DFT results

tetragonal ScLa2Ga3 (space group #123); PET-OMat-S (machine-learned potential); Voigt–Reuss–Hill shear modulus 24.27 GPa; VRH Young's modulus 63.88 GPa; second-order elastic constant C11 66.32 GPa; second-order elastic constant C12 53.45 GPa; second-order elastic constant C13 48.49 GPa; second-order elastic constant C33 91.47 GPa